Simulation summary

Crystal & Symmetry & Method & Result \\
\hline
Sc$_{3}$Te$_{4}$ & Pbam, #55 & r²SCAN+rVV10 & maximum ρλ over the transport axes 70.0 ×10⁻¹⁶ Ω m² \\
MgAu2In & Pm & r2SCAN & maximum ρλ over the transport axes 12.4 ×10⁻¹⁶ Ω m² \\
Ga$_{3}$PdZr$_{2}$ & Cm, #8 & r2SCAN & maximum ρλ over the transport axes 22.6 ×10⁻¹⁶ Ω m² \\
AgLa$_{3}$N & Cmcm, #63 & r²SCAN+rVV10 & maximum ρλ over the transport axes 27.3 ×10⁻¹⁶ Ω m² \\
Y$_{8}$As$_{3}$PSe$_{3}$ & R-3m, #166 & r²SCAN+rVV10 & maximum ρλ over the transport axes 27.8 ×10⁻¹⁶ Ω m² \\
ordered Zr$_{0.5}$Ti$_{0.5}$Pd$_{2}$ & Cmcm, #63 & r2SCAN & maximum ρλ over the transport axes 26.2 ×10⁻¹⁶ Ω m² \\
AgCu$_{2}$YP$_{2}$ & P-3m1, #164 & r2SCAN & maximum ρλ over the transport axes 75.2 ×10⁻¹⁶ Ω m² \\
LaY3Ru & Cm & r2SCAN & maximum ρλ over the transport axes 49.3 ×10⁻¹⁶ Ω m²; transport spin polarization -8 % \\
Ru$_{4}$TiSc$_{3}$ & P4/mmm, #123 & r2SCAN & maximum ρλ over the transport axes 9.81 ×10⁻¹⁶ Ω m² \\
Al$_{3}$Ag$_{12}$Mg & P4/mmm, #123 & r2SCAN & maximum ρλ over the transport axes 11.1 ×10⁻¹⁶ Ω m² \\
MoHf$_{2}$ & I4/mmm, #139 & r2SCAN & maximum ρλ over the transport axes 12.6 ×10⁻¹⁶ Ω m²; transport spin polarization 26 % \\
RuFeV$_{2}$ & P4/mmm, #123 & r2SCAN & maximum ρλ over the transport axes 9.33 ×10⁻¹⁶ Ω m²; transport spin polarization 6 % \\
Ga$_{2}$ZnRuLa & P4/mmm, #123 & r2SCAN & maximum ρλ over the transport axes 20.7 ×10⁻¹⁶ Ω m² \\
In$_{8}$Mg$_{3}$Ca$_{3}$ & Immm, #71 & r2SCAN & maximum ρλ over the transport axes 30.2 ×10⁻¹⁶ Ω m² \\
Ga$_{5}$Sc$_{4}$La & P4/mmm, #123 & r2SCAN & maximum ρλ over the transport axes 81.8 ×10⁻¹⁶ Ω m² \\
ordered La$_{3}$Mg$_{1.5}$Zn$_{0.5}$ & P2$_{1}$/m, #11 & r2SCAN & maximum ρλ over the transport axes 50.0 ×10⁻¹⁶ Ω m²; transport spin polarization 5 % \\
MnTi$_{2}$Hf & Immm, #71 & r2SCAN & maximum ρλ over the transport axes 16.8 ×10⁻¹⁶ Ω m² \\
Sn$_{3}$Ga$_{2}$Sr$_{2}$ & Cmcm, #63 & r2SCAN & maximum ρλ over the transport axes 29.7 ×10⁻¹⁶ Ω m² \\
Au$_{5}$Cu$_{5}$Pd$_{2}$ & C2/m, #12 & r2SCAN & maximum ρλ over the transport axes 15.2 ×10⁻¹⁶ Ω m² \\
Co$_{9}$ZrLa$_{2}$ & R-3m, #166 & r2SCAN & maximum ρλ over the transport axes 17.8 ×10⁻¹⁶ Ω m²; transport spin polarization 52 % \\
RuGa & C2/m & r2SCAN & maximum ρλ over the transport axes 26.2 ×10⁻¹⁶ Ω m² \\
RhSrGe$_{3}$ & I4mm, #107 & r2SCAN & maximum ρλ over the transport axes 22.3 ×10⁻¹⁶ Ω m² \\
AuAg$_{5}$Te$_{3}$ & C2/c, #15 & r2SCAN & maximum ρλ over the transport axes 328 ×10⁻¹⁶ Ω m² \\
Sn$_{2}$NiBaGe & I4mm, #107 & r2SCAN & maximum ρλ over the transport axes 24.8 ×10⁻¹⁶ Ω m² \\
La3YMg & C2/m & r2SCAN & maximum ρλ over the transport axes 35.1 ×10⁻¹⁶ Ω m²; transport spin polarization 1 % \\
Sn$_{3}$Nb$_{12}$Ta & Pmmm, #47 & r2SCAN & maximum ρλ over the transport axes 19.2 ×10⁻¹⁶ Ω m² \\
Zr5Sn2C3 & R-3m & r2SCAN & maximum ρλ over the transport axes 40.9 ×10⁻¹⁶ Ω m² \\
Al$_{3}$Ba$_{2}$Si$_{2}$ & C2/m, #12 & r2SCAN & maximum ρλ over the transport axes 47.2 ×10⁻¹⁶ Ω m² \\
Ga$_{2}$ZnCuSr$_{2}$ & Ibam, #72 & r2SCAN & maximum ρλ over the transport axes 99.0 ×10⁻¹⁶ Ω m² \\
Pd$_{2}$NiSe$_{4}$ & C2/m, #12 & r2SCAN & maximum ρλ over the transport axes 21.0 ×10⁻¹⁶ Ω m² \\
Rh$_{4}$ZrMg$_{2}$Ge & P4/mmm, #123 & r2SCAN & maximum ρλ over the transport axes 28.7 ×10⁻¹⁶ Ω m² \\
Al$_{3}$MoSc$_{2}$ & R-3m, #166 & r2SCAN & maximum ρλ over the transport axes 21.4 ×10⁻¹⁶ Ω m² \\